DFT-LDA run on Sn2Pd2TiSc(112) surface (P-4m2, No. 115) finished: surface energy γ = 1.65 J/m²
DFT (PBEsol) run on PdBaSi(201) surface (P213, No. 198) finished: surface energy γ = 1.01 J/m²
hybrid DFT (HSE06) run on Al2Cd3BaSi2O10F2 (C2, No. 5) finished: calculated minimum direct band gap = 4.69 eV, calculated E_g^SOC = 4.53 eV
r2SCAN+rVV10 run on Zr2As(001) surface (P4/nmm, No. 129) finished: surface energy γ = 1.95 J/m²
DFT (r2SCAN) run on Zr4Ge2Bi (Cmce, No. 64) finished: density ρ = 8.05 g/cc, decomposition energy (negative if stable) = -5 meV/atom, atomisation energy per atom = 5.47 eV atom⁻¹, total DOS at the Fermi energy = 0.60 per eV per atom
DFT (r2SCAN) run on Ni3Te4 (P-3m1, No. 164) finished: V/N = 20.7 Å3/atom
DFT (r2SCAN) run on Ru4WSc3(01-12) surface (R-3m, No. 166) finished: workfunction = 3.39 eV
DFT (r2SCAN) run on LaP (P63/mmc), (11-24) surface finished: surface energy γ = 0.83 J/m²
DFT (r2SCAN) run on Ag2Pt6YNaB2 (P6/mmm, No. 191) finished: density ρ = 12.68 g/cc, decomposition energy (negative if stable) = 24 meV/atom, atomisation energy per atom = 5.38 eV atom⁻¹, total DOS at the Fermi energy = 0.25 per eV per atom
r2SCAN, against HSE06's band edges run on NbGaBa2O6 (P-3m1, No. 164), potassium atom occupying a barium lattice site (K_{Ba}) finished: donor ionization energy = 3.71 eV, deepest defect transition level, from the nearer of the VBM and CBM = 0.92 eV, dopant acceptor level above the VBM = 0.92 eV
hybrid DFT (HSE06) run on TiSi11N16 (Pm) finished: V/N = 10.6 Å3/atom
r2SCAN+U+rVV10 run on CuAg2O4 (I41/a, No. 88) finished: elastic shear modulus = 42 GPa, Young's modulus = 114 GPa